TaDyN₂Se [P3m1] by r2SCAN -> formation energy -1.6 eV/atom
In2IF2 [I4/mmm] by r2SCAN+rVV10 -> formation energy -1.6 eV/atom
Ni₂Co [Cmcm] by r2SCAN -> formation energy 0.0 eV/atom
InPd₅As [P4/mmm] by r2SCAN -> formation energy -0.5 eV/atom
ThInY₂N₂ [P6₃/mmc] by PBEsol -> formation energy -1.3 eV/atom
Al₃CuNi [Cmcm] by r2SCAN -> formation energy -0.4 eV/atom
ScAgO₂ [P6₃/mmc] by HSE06 -> formation energy -2.4 eV/atom
ScSe [P6₃/mmc] by r2SCAN -> formation energy -1.8 eV/atom
sillenite Bi₁₂PbO₂₀ by HSE06 -> formation energy -1.1 eV/atom
GaIn₆ [Pbcm] by r2SCAN -> formation energy 0.0 eV/atom
Mg2Zr2WO6(BO3)2 [C2] by r2SCAN -> formation energy -3.0 eV/atom
BeP2 [P42/ncm] by HSE06 -> formation energy -0.2 eV/atom
BiBa₄NSe [I4mm] by HSE06 -> formation energy -1.2 eV/atom
half-Heusler NbIrGe [F-43m] by r2SCAN -> formation energy -0.7 eV/atom
V₂NiO₆ [P2₁/c] by r2SCAN+U -> formation energy -2.1 eV/atom
Hf₄CN₃ [P3m1] by PBEsol -> formation energy -1.7 eV/atom